DFT results

When SrLa2SnO6 [R3] ((0001)-plane biaxial strain: -1%) is calculated with hybrid DFT (HSE06) (remark: doubtful), the hole effective mass mh* harmonically averaged over directions is 1.780 m0.

We ran PET-MAD-S 1.6+D3(BJ) (machine-learned potential) on ordered Cd0.4Hg0.2Zn0.4Te [I-4m2] and found that its ΔEf is -0.47 eV per atom.

When PbSiO3 (lead metasilicate) [Pmmn] is calculated with hybrid DFT (HSE06), the threshold energy for strong absorption (10 per micrometer) is 5.270 eV, the reflectivity R(λ = 589 nm) is 11.68 %, the RI at 589 nm is 2.038, the imaginary part of the refractive index at 589 nm is 0.000, the RI at 193 nm is 2.664 and the imaginary part of the refractive index at 193 nm is 1.055. Measurements on PbSiO3 (monoclinic) find a refractive index of 1.961 (at 589 nm, anisotropic crystal).

When MnNi2Ga [P4/mmm] is calculated with DFT (PBEsol), the atomic orbital magnetic moment (most magnetic element) is 0.021 μ_B.

When Mg4Sb2N [I4/mmm] is calculated with PET-OMat-S (machine-learned potential), the bulk modulus B is 65 GPa.

We ran rVV10 on HfZrVTe6 [Cm] (spins alternating (110) planes) (remark: doubtful) and found that its energy difference E − EFM (reference initialized as FM) is 16.85 meV per V atom.

When InGaZnO4 (IGZO) [R3m] ((11-20)-plane biaxial strain: +1.5%) is calculated with BLYP, the hole effective mass mh* harmonically averaged over directions is 0.903 m0, the strain energy is 3.870 meV atom⁻¹ and the average in-plane stress (σxx + σyy)/2 (tensile > 0) is 3.353 GPa.

When WRu2Ni3Al4 [P4mm] (+3% uniaxial strain along [110], other dimensions held) is calculated with DFT (r2SCAN), the near-Fermi-level density of states (DOS, window half-width ≈ 0.2 eV) is 0.605 states/eV per atom and the uniaxial stress (tension positive) is 9.586 GPa.

We ran rev-vdW-DF2 on Pb2SeTe [Cm] and found that its threshold energy for strong absorption (10 per micrometer) is 1.255 eV, its reflectivity R(λ = 589 nm) is 59.22 %, its RI at 589 nm is 4.947, its imaginary part of the refractive index at 589 nm is 3.627, its RI at 193 nm is 0.731 and its imaginary part of the refractive index at 193 nm is 1.492.

We ran DFT (r2SCAN) on ordered Ga0.5Al0.5Bi [Pmm2] (+3% biaxial (001) strain at constant perpendicular cell length) (remark: doubtful) and found that its strain energy is 16.49 meV atom⁻¹.

When VAu6Cu [P4/mmm] is calculated with DFT (r2SCAN), the V/N is 16.7 Å3/atom.

We ran MS1 on Ta4CrFe3 [I4/mmm] (ordered I4/mmm structure with 50% unlike-atom pairs) and found that its total magnetic moment per atom is 0.24 Bohr magnetons per atom.

We ran r2SCAN+rVV10 on NbCr3Al2C2 [P3m1] ((0001)-plane biaxial strain: -3%) and found that its theoretical bandgap energy is 0.00 eV.

We ran DFT (PBEsol) on Co2Cu5Al [R-3m] (uniaxial [0001] strain of +1.5%, laterally clamped) and found that its avg. NN distance rNN is 2.531 angstrom, its smallest first-neighbour distance of copper is 2.523 angstrom and its distance from copper to the furthest atom in its first coordination sphere is 2.607 angstrom.

When Ba2Lu2O5 [C2/m] is calculated with hybrid DFT (HSE06), the theoretical bandgap energy is 4.72 eV.

When CrB-type YGe [Cmcm] is calculated with hybrid DFT (HSE06), the near-Fermi-level density of states (DOS, window half-width ≈ 0.2 eV) is 0.389 states/eV per atom, the Fermi-surface average of vF is 5.788 10⁵ m/s, the polycrystalline shear modulus in the Voigt-Reuss-Hill approximation is 60.78 GPa, the E_VRH is 147.0 GPa, the Poisson's ratio (Hill) is 0.209 and the vL (polycrystal) is 5.283 km s⁻¹.